Simulation summary

At the r²SCAN level, ordered Cd0.5Zn0.5S0.75Se0.25 (space group No. 160) shows a calculated bandgap of 1.62 eV.

According to r²SCAN, iridium at the cobalt position (IrCo) in cobalt chloride (CoCl3) (space group No. 12) (site fraction 1/8) (remark: doubtful: it includes the strain energy of another functional's geometry) has a substitutional energy of 0.64 eV.